Q: What does hybrid DFT (HSE06) give for C on O's site next to Lu on Hf's site in monoclinic HfO2 in P21/c (charge 0, spin 1/2, on the O site with 3 Hf at a mean 2.08 Å, about C1 symmetry, nucleus: Hf with 7 O at 2.05 to 2.22 Å, 3.07 Å from the atom with the most spin) (remark: the isotropic part lacks core polarization)?
A: The principal ¹⁷⁷Hf hyperfine value (smallest in size) is 9.69 MHz, the principal ¹⁷⁷Hf hyperfine value (middle in size) is 9.97 MHz and the principal ¹⁷⁷Hf hyperfine value (largest in size) is 12.4 MHz.